| Formula | Symmetry | Case | Method | Remark | Total magnetic moment per atom [Bohr magnetons per atom] |
|---|---|---|---|---|---|
| Mn2CoPdNi12 | I4/mmm | - | GGA-PBEsol | - | 0.95 |
| SrFeCO₂ | P4/mmm | -3% uniaxial strain along [001] | PW91+U | - | 0.40 |
| CoMn | R-3m | +1.2% shear strain between [11-20] and [0001] | GGA-PBEsol | doubtful | 0.00 |
| VTaSe4 | P-6m2 | -0.8% biaxial strain in the (0001) plane | r²SCAN | - | 0.15 |